DFT results

compound & case & method & shortest O-Pd bond length between adsorbate and surface [Å] \\
\hline
OH adsorbate on the clean (111) surface of palladium & intact molecule, surface coverage 0.95 nm^-2 & vdW-DF2 & 2.21 \\